Relaxed structures from a DFT study of IrH(PF3)4 adsorbed on Ir(111) precovered with 3.7 N per nm²

They can include metastable forms and reference structures, such as a clean host or a free molecule. Learned potentials proposed many of the starting structures, and made any amorphous part.

A slab (F12HIr151N6P4), relaxed in rev-vdW-DF2 with the first 100 atoms held:
174
Lattice="13.643 0 0 -6.8215 11.8152 0 0 0 32.5" pbc="T T F"
Ir 1.364 0.788 6
Ir 4.093 0.788 6
Ir 6.821 0.788 6
Ir 9.55 0.788 6
Ir 12.279 0.788 6
Ir 0 3.151 6
Ir 2.729 3.151 6
Ir 5.457 3.151 6
Ir 8.186 3.151 6
Ir 10.914 3.151 6
Ir -1.364 5.514 6
Ir 1.364 5.514 6
Ir 4.093 5.514 6
Ir 6.822 5.514 6
Ir 9.55 5.514 6
Ir -2.729 7.877 6
Ir 0 7.877 6
Ir 2.729 7.877 6
Ir 5.457 7.877 6
Ir 8.186 7.877 6
Ir -4.093 10.24 6
Ir -1.364 10.24 6
Ir 1.364 10.24 6
Ir 4.093 10.24 6
Ir 6.822 10.24 6
Ir 0 0 8.228
Ir 2.729 0 8.228
Ir 5.457 0 8.228
Ir 8.186 0 8.228
Ir 10.914 0 8.228
Ir -1.364 2.363 8.228
Ir 1.364 2.363 8.228
Ir 4.093 2.363 8.228
Ir 6.822 2.363 8.228
Ir 9.55 2.363 8.228
Ir -2.729 4.726 8.228
Ir 0 4.726 8.228
Ir 2.729 4.726 8.228
Ir 5.457 4.726 8.228
Ir 8.186 4.726 8.228
Ir -4.093 7.089 8.228
Ir -1.364 7.089 8.228
Ir 1.364 7.089 8.228
Ir 4.093 7.089 8.228
Ir 6.821 7.089 8.228
Ir -5.457 9.452 8.228
Ir -2.729 9.452 8.228
Ir 0 9.452 8.228
Ir 2.729 9.452 8.228
Ir 5.457 9.452 8.228
Ir 0 1.575 10.456
Ir 2.729 1.575 10.456
Ir 5.457 1.575 10.456
Ir 8.186 1.575 10.456
Ir 10.914 1.575 10.456
Ir -1.364 3.938 10.456
Ir 1.364 3.938 10.456
Ir 4.093 3.938 10.456
Ir 6.822 3.938 10.456
Ir 9.55 3.938 10.456
Ir -2.729 6.301 10.456
Ir 0 6.301 10.456
Ir 2.729 6.301 10.456
Ir 5.457 6.301 10.456
Ir 8.186 6.301 10.456
Ir -4.093 8.665 10.456
Ir -1.364 8.665 10.456
Ir 1.364 8.665 10.456
Ir 4.093 8.665 10.456
Ir 6.821 8.665 10.456
Ir -5.457 11.027 10.456
Ir -2.729 11.027 10.456
Ir 0 11.027 10.456
Ir 2.729 11.027 10.456
Ir 5.457 11.027 10.456
Ir 1.364 0.788 12.684
Ir 4.093 0.788 12.684
Ir 6.821 0.788 12.684
Ir 9.55 0.788 12.684
Ir 12.279 0.788 12.684
Ir 0 3.151 12.684
Ir 2.729 3.151 12.684
Ir 5.457 3.151 12.684
Ir 8.186 3.151 12.684
Ir 10.914 3.151 12.684
Ir -1.364 5.514 12.684
Ir 1.364 5.514 12.684
Ir 4.093 5.514 12.684
Ir 6.822 5.514 12.684
Ir 9.55 5.514 12.684
Ir -2.729 7.877 12.684
Ir 0 7.877 12.684
Ir 2.729 7.877 12.684
Ir 5.457 7.877 12.684
Ir 8.186 7.877 12.684
Ir -4.093 10.24 12.684
Ir -1.364 10.24 12.684
Ir 1.364 10.24 12.684
Ir 4.093 10.24 12.684
Ir 6.822 10.24 12.684
Ir 5.456 0.005 14.844
Ir 1.365 2.362 14.843
Ir 9.548 2.363 14.843
Ir 5.456 4.728 14.842
Ir 1.365 7.088 14.845
Ir 9.549 7.088 14.845
Ir 2.725 0.007 14.913
Ir 8.19 0.008 14.913
Ir 10.921 -0.001 14.92
Ir 13.637 0.001 14.917
Ir -1.365 2.368 14.919
Ir 4.095 2.363 14.928
Ir 6.821 2.361 14.928
Ir 0.011 4.725 14.901
Ir 2.731 4.727 14.925
Ir 8.186 4.729 14.925
Ir 10.903 4.724 14.901
Ir -1.365 7.093 14.906
Ir 4.087 7.089 14.918
Ir 6.828 7.086 14.919
Ir 2.731 9.442 14.887
Ir 8.184 9.443 14.889
Ir -2.728 9.452 14.905
Ir -0.002 9.453 14.905
Ir 5.457 9.462 14.877
Ir 2.733 1.57 17.149
Ir 5.454 1.574 17.145
Ir 8.177 1.573 17.146
Ir -1.365 3.981 17.071
Ir 1.366 3.955 17.148
Ir 9.541 3.958 17.148
Ir 2.737 6.304 17.144
Ir 8.178 6.307 17.14
Ir -1.364 8.67 17.052
Ir 1.36 8.726 17.147
Ir 4.131 8.688 17.072
Ir 6.783 8.692 17.073
Ir -5.446 10.975 17.07
Ir 2.717 10.977 17.074
Ir 10.963 1.549 17.152
Ir -0.05 1.553 17.156
Ir 4.082 3.943 17.152
Ir 6.83 3.94 17.154
Ir -2.678 6.268 17.16
Ir -0.05 6.27 17.154
Ir 5.453 6.381 17.16
Ir -4.098 8.726 17.152
Ir -2.791 11.011 17.159
Ir 0.061 11.006 17.164
Ir 5.454 11.043 17.237
N 1.34 2.352 18.274
N 9.579 2.352 18.265
N 5.461 4.761 18.275
N -4.066 7.109 18.251
N 1.343 7.11 18.251
N -1.362 11.78 18.266
H 5.491 11.398 18.887
F 2.306 9.391 20.211
F -5.035 11.629 20.24
F -5.047 9.215 20.305
F 2.461 11.8 20.375
F 6.609 7.324 20.505
Ir 5.491 10.47 20.488
F 11.832 1.949 20.649
F 4.206 7.407 20.593
P -5.897 10.437 20.743
P 3.238 10.505 20.754
P 5.455 8.266 20.969
P 12.317 0.694 21.442
F 0.029 1.253 21.995
F 2.824 10.414 22.263
F -5.478 10.467 22.254
F 5.503 7.919 22.504
F 11.424 0.883 22.719

A slab (F12HIr151N6P4), relaxed in rev-vdW-DF2 with the first 100 atoms held:
174
Lattice="13.643 0 0 -6.8215 11.8152 0 0 0 32.5" pbc="T T F"
Ir 1.364 0.788 6
Ir 4.093 0.788 6
Ir 6.821 0.788 6
Ir 9.55 0.788 6
Ir 12.279 0.788 6
Ir 0 3.151 6
Ir 2.729 3.151 6
Ir 5.457 3.151 6
Ir 8.186 3.151 6
Ir 10.914 3.151 6
Ir -1.364 5.514 6
Ir 1.364 5.514 6
Ir 4.093 5.514 6
Ir 6.822 5.514 6
Ir 9.55 5.514 6
Ir -2.729 7.877 6
Ir 0 7.877 6
Ir 2.729 7.877 6
Ir 5.457 7.877 6
Ir 8.186 7.877 6
Ir -4.093 10.24 6
Ir -1.364 10.24 6
Ir 1.364 10.24 6
Ir 4.093 10.24 6
Ir 6.822 10.24 6
Ir 0 0 8.228
Ir 2.729 0 8.228
Ir 5.457 0 8.228
Ir 8.186 0 8.228
Ir 10.914 0 8.228
Ir -1.364 2.363 8.228
Ir 1.364 2.363 8.228
Ir 4.093 2.363 8.228
Ir 6.822 2.363 8.228
Ir 9.55 2.363 8.228
Ir -2.729 4.726 8.228
Ir 0 4.726 8.228
Ir 2.729 4.726 8.228
Ir 5.457 4.726 8.228
Ir 8.186 4.726 8.228
Ir -4.093 7.089 8.228
Ir -1.364 7.089 8.228
Ir 1.364 7.089 8.228
Ir 4.093 7.089 8.228
Ir 6.821 7.089 8.228
Ir -5.457 9.452 8.228
Ir -2.729 9.452 8.228
Ir 0 9.452 8.228
Ir 2.729 9.452 8.228
Ir 5.457 9.452 8.228
Ir 0 1.575 10.456
Ir 2.729 1.575 10.456
Ir 5.457 1.575 10.456
Ir 8.186 1.575 10.456
Ir 10.914 1.575 10.456
Ir -1.364 3.938 10.456
Ir 1.364 3.938 10.456
Ir 4.093 3.938 10.456
Ir 6.822 3.938 10.456
Ir 9.55 3.938 10.456
Ir -2.729 6.301 10.456
Ir 0 6.301 10.456
Ir 2.729 6.301 10.456
Ir 5.457 6.301 10.456
Ir 8.186 6.301 10.456
Ir -4.093 8.665 10.456
Ir -1.364 8.665 10.456
Ir 1.364 8.665 10.456
Ir 4.093 8.665 10.456
Ir 6.821 8.665 10.456
Ir -5.457 11.027 10.456
Ir -2.729 11.027 10.456
Ir 0 11.027 10.456
Ir 2.729 11.027 10.456
Ir 5.457 11.027 10.456
Ir 1.364 0.788 12.684
Ir 4.093 0.788 12.684
Ir 6.821 0.788 12.684
Ir 9.55 0.788 12.684
Ir 12.279 0.788 12.684
Ir 0 3.151 12.684
Ir 2.729 3.151 12.684
Ir 5.457 3.151 12.684
Ir 8.186 3.151 12.684
Ir 10.914 3.151 12.684
Ir -1.364 5.514 12.684
Ir 1.364 5.514 12.684
Ir 4.093 5.514 12.684
Ir 6.822 5.514 12.684
Ir 9.55 5.514 12.684
Ir -2.729 7.877 12.684
Ir 0 7.877 12.684
Ir 2.729 7.877 12.684
Ir 5.457 7.877 12.684
Ir 8.186 7.877 12.684
Ir -4.093 10.24 12.684
Ir -1.364 10.24 12.684
Ir 1.364 10.24 12.684
Ir 4.093 10.24 12.684
Ir 6.822 10.24 12.684
Ir -1.362 2.364 14.847
Ir 2.724 4.729 14.839
Ir -1.365 7.09 14.848
Ir 2.729 9.449 14.847
Ir -5.458 9.453 14.849
Ir 5.465 0.01 14.884
Ir 10.914 0 14.91
Ir 1.366 2.37 14.914
Ir 4.094 2.371 14.917
Ir 6.818 2.365 14.853
Ir 9.55 2.365 14.916
Ir -2.712 4.723 14.907
Ir -0.001 4.725 14.926
Ir 5.451 4.721 14.917
Ir 8.181 4.715 14.884
Ir -4.09 7.099 14.914
Ir 1.364 7.091 14.926
Ir 4.087 7.084 14.914
Ir 6.83 7.096 14.887
Ir -2.736 9.445 14.914
Ir 0.011 9.44 14.907
Ir 5.457 9.456 14.91
Ir -4.094 11.805 14.887
Ir 1.362 11.814 14.916
Ir 6.818 11.814 14.91
Ir 2.73 1.522 17.085
Ir -1.367 3.943 17.14
Ir 1.343 3.934 17.149
Ir 4.119 3.923 17.147
Ir 9.544 3.98 17.067
Ir 8.187 6.249 17.079
Ir -0.003 6.303 17.15
Ir 2.722 6.322 17.149
Ir 5.504 6.327 17.085
Ir -4.079 8.657 17.136
Ir 1.359 8.664 17.14
Ir -0.039 11.012 17.067
Ir 5.46 11.026 17.076
Ir -2.682 11.053 17.079
Ir 10.856 1.549 17.155
Ir 0.059 1.552 17.156
Ir 5.402 1.558 17.161
Ir 8.224 1.554 17.157
Ir 6.809 3.995 17.161
Ir -2.795 6.276 17.162
Ir 4.143 8.625 17.156
Ir 6.768 8.633 17.152
Ir -1.375 8.735 17.162
Ir -5.457 11.09 17.152
Ir 2.722 11.091 17.155
N 12.276 2.34 18.249
N 6.818 2.365 18.247
N 2.747 9.467 18.249
N 8.174 9.46 18.228
N 2.744 4.718 18.26
N -1.395 7.107 18.252
H 5.449 11.04 19.876
F 0.603 1.728 20.603
F 10.298 1.728 20.601
F 4.273 8.075 20.6
F 6.636 8.085 20.591
F -5.043 11.494 20.59
F 2.294 11.497 20.6
P 0.552 0.334 21.335
P 10.346 0.335 21.337
P 5.454 8.817 21.334
Ir 5.449 11.039 21.535
F 1.299 0.753 22.663
F 9.606 0.761 22.667
F 5.462 7.961 22.662
P 5.449 11.035 23.787
F 12.27 0.592 24.544
F 4.259 10.345 24.539
F 6.639 10.346 24.539

A slab (F12HIr151N6P4), relaxed in rev-vdW-DF2 with the first 100 atoms held:
174
Lattice="13.643 0 0 -6.8215 11.8152 0 0 0 32.5" pbc="T T F"
Ir 1.364 0.788 6
Ir 4.093 0.788 6
Ir 6.821 0.788 6
Ir 9.55 0.788 6
Ir 12.279 0.788 6
Ir 0 3.151 6
Ir 2.729 3.151 6
Ir 5.457 3.151 6
Ir 8.186 3.151 6
Ir 10.914 3.151 6
Ir -1.364 5.514 6
Ir 1.364 5.514 6
Ir 4.093 5.514 6
Ir 6.822 5.514 6
Ir 9.55 5.514 6
Ir -2.729 7.877 6
Ir 0 7.877 6
Ir 2.729 7.877 6
Ir 5.457 7.877 6
Ir 8.186 7.877 6
Ir -4.093 10.24 6
Ir -1.364 10.24 6
Ir 1.364 10.24 6
Ir 4.093 10.24 6
Ir 6.822 10.24 6
Ir 0 0 8.228
Ir 2.729 0 8.228
Ir 5.457 0 8.228
Ir 8.186 0 8.228
Ir 10.914 0 8.228
Ir -1.364 2.363 8.228
Ir 1.364 2.363 8.228
Ir 4.093 2.363 8.228
Ir 6.822 2.363 8.228
Ir 9.55 2.363 8.228
Ir -2.729 4.726 8.228
Ir 0 4.726 8.228
Ir 2.729 4.726 8.228
Ir 5.457 4.726 8.228
Ir 8.186 4.726 8.228
Ir -4.093 7.089 8.228
Ir -1.364 7.089 8.228
Ir 1.364 7.089 8.228
Ir 4.093 7.089 8.228
Ir 6.821 7.089 8.228
Ir -5.457 9.452 8.228
Ir -2.729 9.452 8.228
Ir 0 9.452 8.228
Ir 2.729 9.452 8.228
Ir 5.457 9.452 8.228
Ir 0 1.575 10.456
Ir 2.729 1.575 10.456
Ir 5.457 1.575 10.456
Ir 8.186 1.575 10.456
Ir 10.914 1.575 10.456
Ir -1.364 3.938 10.456
Ir 1.364 3.938 10.456
Ir 4.093 3.938 10.456
Ir 6.822 3.938 10.456
Ir 9.55 3.938 10.456
Ir -2.729 6.301 10.456
Ir 0 6.301 10.456
Ir 2.729 6.301 10.456
Ir 5.457 6.301 10.456
Ir 8.186 6.301 10.456
Ir -4.093 8.665 10.456
Ir -1.364 8.665 10.456
Ir 1.364 8.665 10.456
Ir 4.093 8.665 10.456
Ir 6.821 8.665 10.456
Ir -5.457 11.027 10.456
Ir -2.729 11.027 10.456
Ir 0 11.027 10.456
Ir 2.729 11.027 10.456
Ir 5.457 11.027 10.456
Ir 1.364 0.788 12.684
Ir 4.093 0.788 12.684
Ir 6.821 0.788 12.684
Ir 9.55 0.788 12.684
Ir 12.279 0.788 12.684
Ir 0 3.151 12.684
Ir 2.729 3.151 12.684
Ir 5.457 3.151 12.684
Ir 8.186 3.151 12.684
Ir 10.914 3.151 12.684
Ir -1.364 5.514 12.684
Ir 1.364 5.514 12.684
Ir 4.093 5.514 12.684
Ir 6.822 5.514 12.684
Ir 9.55 5.514 12.684
Ir -2.729 7.877 12.684
Ir 0 7.877 12.684
Ir 2.729 7.877 12.684
Ir 5.457 7.877 12.684
Ir 8.186 7.877 12.684
Ir -4.093 10.24 12.684
Ir -1.364 10.24 12.684
Ir 1.364 10.24 12.684
Ir 4.093 10.24 12.684
Ir 6.822 10.24 12.684
Ir 2.731 0.006 14.841
Ir 12.268 2.37 14.836
Ir 2.736 4.724 14.84
Ir -1.363 7.083 14.841
Ir 6.822 7.081 14.844
Ir 2.726 9.454 14.839
Ir 0 0.008 14.893
Ir 5.451 0.029 14.903
Ir 10.915 0 14.917
Ir 4.105 2.349 14.931
Ir 1.371 2.363 14.916
Ir 6.822 2.372 14.913
Ir 9.555 2.376 14.935
Ir 0 4.722 14.921
Ir 5.468 4.727 14.919
Ir 10.907 4.713 14.914
Ir 1.365 7.089 14.921
Ir 4.097 7.078 14.922
Ir 9.545 7.078 14.898
Ir -2.731 9.449 14.897
Ir 0.006 9.449 14.903
Ir 5.45 9.44 14.895
Ir 8.187 9.446 14.895
Ir 1.364 11.81 14.901
Ir 8.193 4.704 14.965
Ir -4.092 8.664 17.041
Ir 8.212 1.543 17.119
Ir 0.015 1.563 17.131
Ir 2.714 1.573 17.112
Ir -1.353 3.928 17.111
Ir 1.356 3.932 17.14
Ir 6.799 3.913 17.135
Ir -2.765 6.291 17.128
Ir 0.004 6.298 17.137
Ir 2.725 6.321 17.145
Ir 5.45 6.3 17.13
Ir 8.226 6.292 17.138
Ir -1.354 8.732 17.142
Ir 1.352 8.663 17.147
Ir 4.1 8.652 17.144
Ir 6.802 8.732 17.145
Ir -5.534 10.995 17.136
Ir -2.678 10.986 17.124
Ir -0.043 11.031 17.059
Ir 5.486 11.008 17.065
Ir 10.859 1.549 17.161
Ir 4.145 3.912 17.151
Ir 2.732 11.071 17.152
Ir 5.461 1.58 17.332
Ir 9.54 4.008 17.59
N -1.365 7.116 18.246
N 6.84 7.111 18.239
N -4.109 11.755 18.206
N 12.276 2.322 18.256
N 2.751 4.712 18.258
N 2.735 9.47 18.272
H 8.162 1.146 18.757
Ir 7.189 2.578 19.448
P 10.18 4.647 19.576
P 5.238 1.414 19.801
F 3.769 2.009 19.907
F -1.706 11.651 19.919
F -1.943 4.664 19.976
F 9.799 6.089 20.07
F 4.984 4.78 20.455
F 7.201 5.636 20.635
P 6.447 4.272 20.662
F 9.79 1.192 20.84
F 9.714 3.91 20.902
P 8.265 1.465 21.067
F 0.995 11.805 21.346
F 5.337 1.502 21.44
F 6.408 4.068 22.212
F 8.306 1.997 22.534

A slab (F12HIr151N6P4), relaxed in rev-vdW-DF2 with the first 100 atoms held:
174
Lattice="13.643 0 0 -6.8215 11.8152 0 0 0 32.5" pbc="T T F"
Ir 1.364 0.788 6
Ir 4.093 0.788 6
Ir 6.821 0.788 6
Ir 9.55 0.788 6
Ir 12.279 0.788 6
Ir 0 3.151 6
Ir 2.729 3.151 6
Ir 5.457 3.151 6
Ir 8.186 3.151 6
Ir 10.914 3.151 6
Ir -1.364 5.514 6
Ir 1.364 5.514 6
Ir 4.093 5.514 6
Ir 6.822 5.514 6
Ir 9.55 5.514 6
Ir -2.729 7.877 6
Ir 0 7.877 6
Ir 2.729 7.877 6
Ir 5.457 7.877 6
Ir 8.186 7.877 6
Ir -4.093 10.24 6
Ir -1.364 10.24 6
Ir 1.364 10.24 6
Ir 4.093 10.24 6
Ir 6.822 10.24 6
Ir 0 0 8.228
Ir 2.729 0 8.228
Ir 5.457 0 8.228
Ir 8.186 0 8.228
Ir 10.914 0 8.228
Ir -1.364 2.363 8.228
Ir 1.364 2.363 8.228
Ir 4.093 2.363 8.228
Ir 6.822 2.363 8.228
Ir 9.55 2.363 8.228
Ir -2.729 4.726 8.228
Ir 0 4.726 8.228
Ir 2.729 4.726 8.228
Ir 5.457 4.726 8.228
Ir 8.186 4.726 8.228
Ir -4.093 7.089 8.228
Ir -1.364 7.089 8.228
Ir 1.364 7.089 8.228
Ir 4.093 7.089 8.228
Ir 6.821 7.089 8.228
Ir -5.457 9.452 8.228
Ir -2.729 9.452 8.228
Ir 0 9.452 8.228
Ir 2.729 9.452 8.228
Ir 5.457 9.452 8.228
Ir 0 1.575 10.456
Ir 2.729 1.575 10.456
Ir 5.457 1.575 10.456
Ir 8.186 1.575 10.456
Ir 10.914 1.575 10.456
Ir -1.364 3.938 10.456
Ir 1.364 3.938 10.456
Ir 4.093 3.938 10.456
Ir 6.822 3.938 10.456
Ir 9.55 3.938 10.456
Ir -2.729 6.301 10.456
Ir 0 6.301 10.456
Ir 2.729 6.301 10.456
Ir 5.457 6.301 10.456
Ir 8.186 6.301 10.456
Ir -4.093 8.665 10.456
Ir -1.364 8.665 10.456
Ir 1.364 8.665 10.456
Ir 4.093 8.665 10.456
Ir 6.821 8.665 10.456
Ir -5.457 11.027 10.456
Ir -2.729 11.027 10.456
Ir 0 11.027 10.456
Ir 2.729 11.027 10.456
Ir 5.457 11.027 10.456
Ir 1.364 0.788 12.684
Ir 4.093 0.788 12.684
Ir 6.821 0.788 12.684
Ir 9.55 0.788 12.684
Ir 12.279 0.788 12.684
Ir 0 3.151 12.684
Ir 2.729 3.151 12.684
Ir 5.457 3.151 12.684
Ir 8.186 3.151 12.684
Ir 10.914 3.151 12.684
Ir -1.364 5.514 12.684
Ir 1.364 5.514 12.684
Ir 4.093 5.514 12.684
Ir 6.822 5.514 12.684
Ir 9.55 5.514 12.684
Ir -2.729 7.877 12.684
Ir 0 7.877 12.684
Ir 2.729 7.877 12.684
Ir 5.457 7.877 12.684
Ir 8.186 7.877 12.684
Ir -4.093 10.24 12.684
Ir -1.364 10.24 12.684
Ir 1.364 10.24 12.684
Ir 4.093 10.24 12.684
Ir 6.822 10.24 12.684
Ir 9.553 2.362 14.848
Ir 0 4.724 14.848
Ir 6.822 7.092 14.845
Ir -2.732 9.453 14.848
Ir 2.731 9.453 14.845
Ir 6.817 11.813 14.839
Ir 10.915 0 14.93
Ir -1.363 2.363 14.928
Ir 1.357 2.359 14.916
Ir 4.093 2.365 14.881
Ir 6.833 2.364 14.892
Ir -2.722 4.715 14.903
Ir 2.719 4.725 14.891
Ir 5.462 4.735 14.896
Ir 8.181 4.723 14.915
Ir -4.097 7.099 14.904
Ir -1.369 7.087 14.92
Ir 1.367 7.087 14.913
Ir 4.095 7.099 14.905
Ir -5.457 9.449 14.926
Ir 0 9.453 14.918
Ir 5.46 9.451 14.928
Ir -4.099 11.812 14.916
Ir -1.371 11.803 14.889
Ir 1.378 11.811 14.905
Ir 2.773 1.602 17.073
Ir 5.464 1.57 17.078
Ir 10.914 1.577 17.149
Ir -1.363 3.937 17.145
Ir 4.086 3.944 17.105
Ir 6.781 3.913 17.053
Ir -2.77 6.278 17.073
Ir 2.765 6.272 17.063
Ir -4.097 8.671 17.144
Ir 4.101 8.654 17.148
Ir 6.819 8.661 17.146
Ir 2.723 11.04 17.147
Ir -0.01 11.074 17.066
Ir 8.117 1.543 17.156
Ir -0.002 1.6 17.15
Ir 1.425 3.902 17.16
Ir 9.549 3.995 17.157
Ir 5.396 6.267 17.156
Ir 8.239 6.269 17.164
Ir 0.001 6.357 17.16
Ir -1.314 8.639 17.164
Ir 1.305 8.633 17.163
Ir -5.434 11.018 17.151
Ir 5.441 11.022 17.153
Ir -2.732 11.097 17.157
N 0.015 0.004 18.272
N 9.508 2.374 18.252
N 0.03 4.737 18.255
N 6.819 7.04 18.253
N 2.706 9.437 18.268
N -2.703 9.471 18.256
H 3.966 3.851 19.731
F 7.073 4.076 20.215
F 2.669 1.02 20.312
F 2.231 6.399 20.26
F 6.42 1.812 20.439
F 0.998 2.678 20.556
F 4.493 7.017 20.561
P 6.104 3.205 21.11
P 2.393 2.306 21.186
P 3.457 5.997 21.169
Ir 3.992 3.845 21.393
F 7.036 3.058 22.375
F 1.865 1.588 22.488
F 3.069 6.819 22.459
P 4.032 3.842 23.644
F 4.438 2.523 24.389
F 2.709 4.16 24.424
F 4.991 4.839 24.384

A slab (F12HIr151N6P4), relaxed in rev-vdW-DF2 with the first 100 atoms held:
174
Lattice="13.643 0 0 -6.8215 11.8152 0 0 0 32.5" pbc="T T F"
Ir 1.364 0.788 6
Ir 4.093 0.788 6
Ir 6.821 0.788 6
Ir 9.55 0.788 6
Ir 12.279 0.788 6
Ir 0 3.151 6
Ir 2.729 3.151 6
Ir 5.457 3.151 6
Ir 8.186 3.151 6
Ir 10.914 3.151 6
Ir -1.364 5.514 6
Ir 1.364 5.514 6
Ir 4.093 5.514 6
Ir 6.822 5.514 6
Ir 9.55 5.514 6
Ir -2.729 7.877 6
Ir 0 7.877 6
Ir 2.729 7.877 6
Ir 5.457 7.877 6
Ir 8.186 7.877 6
Ir -4.093 10.24 6
Ir -1.364 10.24 6
Ir 1.364 10.24 6
Ir 4.093 10.24 6
Ir 6.822 10.24 6
Ir 0 0 8.228
Ir 2.729 0 8.228
Ir 5.457 0 8.228
Ir 8.186 0 8.228
Ir 10.914 0 8.228
Ir -1.364 2.363 8.228
Ir 1.364 2.363 8.228
Ir 4.093 2.363 8.228
Ir 6.822 2.363 8.228
Ir 9.55 2.363 8.228
Ir -2.729 4.726 8.228
Ir 0 4.726 8.228
Ir 2.729 4.726 8.228
Ir 5.457 4.726 8.228
Ir 8.186 4.726 8.228
Ir -4.093 7.089 8.228
Ir -1.364 7.089 8.228
Ir 1.364 7.089 8.228
Ir 4.093 7.089 8.228
Ir 6.821 7.089 8.228
Ir -5.457 9.452 8.228
Ir -2.729 9.452 8.228
Ir 0 9.452 8.228
Ir 2.729 9.452 8.228
Ir 5.457 9.452 8.228
Ir 0 1.575 10.456
Ir 2.729 1.575 10.456
Ir 5.457 1.575 10.456
Ir 8.186 1.575 10.456
Ir 10.914 1.575 10.456
Ir -1.364 3.938 10.456
Ir 1.364 3.938 10.456
Ir 4.093 3.938 10.456
Ir 6.822 3.938 10.456
Ir 9.55 3.938 10.456
Ir -2.729 6.301 10.456
Ir 0 6.301 10.456
Ir 2.729 6.301 10.456
Ir 5.457 6.301 10.456
Ir 8.186 6.301 10.456
Ir -4.093 8.665 10.456
Ir -1.364 8.665 10.456
Ir 1.364 8.665 10.456
Ir 4.093 8.665 10.456
Ir 6.821 8.665 10.456
Ir -5.457 11.027 10.456
Ir -2.729 11.027 10.456
Ir 0 11.027 10.456
Ir 2.729 11.027 10.456
Ir 5.457 11.027 10.456
Ir 1.364 0.788 12.684
Ir 4.093 0.788 12.684
Ir 6.821 0.788 12.684
Ir 9.55 0.788 12.684
Ir 12.279 0.788 12.684
Ir 0 3.151 12.684
Ir 2.729 3.151 12.684
Ir 5.457 3.151 12.684
Ir 8.186 3.151 12.684
Ir 10.914 3.151 12.684
Ir -1.364 5.514 12.684
Ir 1.364 5.514 12.684
Ir 4.093 5.514 12.684
Ir 6.822 5.514 12.684
Ir 9.55 5.514 12.684
Ir -2.729 7.877 12.684
Ir 0 7.877 12.684
Ir 2.729 7.877 12.684
Ir 5.457 7.877 12.684
Ir 8.186 7.877 12.684
Ir -4.093 10.24 12.684
Ir -1.364 10.24 12.684
Ir 1.364 10.24 12.684
Ir 4.093 10.24 12.684
Ir 6.822 10.24 12.684
Ir 5.46 4.727 14.848
Ir 9.545 7.092 14.839
Ir 5.456 9.453 14.848
Ir -4.093 11.813 14.848
Ir 5.457 0.002 14.908
Ir 8.185 0.001 14.85
Ir -1.356 2.372 14.884
Ir 1.363 2.361 14.917
Ir 4.091 2.364 14.909
Ir 6.819 2.362 14.908
Ir 9.548 2.352 14.888
Ir -2.729 4.734 14.916
Ir -0.003 4.727 14.853
Ir 2.73 4.728 14.917
Ir 8.186 4.733 14.914
Ir -1.371 7.086 14.916
Ir 1.361 7.078 14.883
Ir 4.109 7.086 14.908
Ir 6.819 7.089 14.926
Ir -2.735 9.448 14.914
Ir -5.458 9.454 14.926
Ir 0.009 9.46 14.888
Ir 2.731 9.462 14.914
Ir -6.811 11.803 14.908
Ir 4.085 11.808 14.914
Ir -0.04 1.559 17.067
Ir 5.46 1.574 17.056
Ir 10.96 1.6 17.079
Ir 9.55 3.885 17.084
Ir -2.701 6.286 17.147
Ir 2.722 6.343 17.067
Ir 5.455 6.305 17.142
Ir 8.163 6.297 17.146
Ir 1.365 8.612 17.079
Ir -4.1 8.686 17.145
Ir -1.318 8.691 17.085
Ir 6.819 8.666 17.15
Ir -5.461 11.028 17.142
Ir 2.74 11.021 17.139
Ir 2.723 1.638 17.163
Ir 8.184 1.637 17.158
Ir -1.421 3.92 17.155
Ir 1.403 3.916 17.158
Ir 4.036 3.911 17.163
Ir 6.878 3.914 17.162
Ir -0.013 6.359 17.152
Ir 4.026 8.639 17.162
Ir -2.679 10.99 17.161
Ir -0.054 10.998 17.157
Ir 5.446 11.098 17.162
N 8.172 0.008 18.237
N -0.006 4.728 18.241
N 2.749 0.013 18.258
N 5.455 4.702 18.258
N -4.082 7.082 18.256
N 5.426 9.47 18.252
H -1.69 6.164 20.077
F 9.222 4.662 20.434
F -1.677 9.145 20.404
F 1.299 6.598 20.546
F 11.032 3.156 20.595
F -3.899 8.566 20.971
F 0.965 4.321 21.114
P 10.497 4.442 21.339
P 0.434 5.74 21.549
P -2.434 8.238 21.451
Ir -1.753 6.136 21.716
F 9.792 3.721 22.553
F -2.394 9.22 22.687
F 1.333 5.913 22.837
P -1.867 6.092 23.966
F -1.449 4.779 24.717
F -3.256 6.326 24.657
F -1.016 7.119 24.79
